DFT results

Q: What does HISS give for an As vacancy near where Al₂O₃ meets the cation-terminated (001) face of In₀.₅Ga₀.₅As (In₀.₅Ga₀.₅As side of interface 2 between the lower cation-terminated In₀.₅Ga₀.₅As(001) surface and Al₂O₃, depth 7.9 Å, site bonded to 2 Ga and 2 In) (remark: one site in one model; one charge is only metastable; the defect moves or rebonds away from this site; not converged with the cell's size; the same calculation in HSE06 missed its lab check)?
A: The (-1/-3) charge transition level above the VBM of In₀.₅Ga₀.₅As is 1.26 eV.